Compound & Space group & Theory & Remark & Result \\
\hline
RbC9 & C2/m & r²SCAN & - & energy released on reaction with solid magnesium 0.00 eV per Mg atom; first-step mass gain due to Mg uptake 0.0 % \\
Sc2NbWC3H & R3m & r²SCAN & the crystal is unstable & energy released on reaction with solid magnesium 0.01 eV per Mg atom \\